formula; case; functional; remark; on-site force constant of Sr along the softest direction [eV/Å²]; on-site IFC of Sr (intermediate axis) [eV/Å²]; Sr self-force constant along the stiffest principal axis [eV/Å²]
zinc blende GeSi; Sr atom occupying a Si lattice site, ordered approximant, uncharged defect, strontium relaxed out of the substitutional site, much like a close vacancy–interstitial pair; r2SCAN meta-GGA; "rough, as its electronic state depends on the k-points; rough, as an atom is too loosely held to be harmonic; sensitive to a small gap between the defect's levels"; 3.4; 6.0; 10.7